Calculated properties

Calculations on LaMnO3 (R-3c) (no spin) with PBEsol yield an energy relative to the ferromagnetic start of 857.7 meV per Mn atom.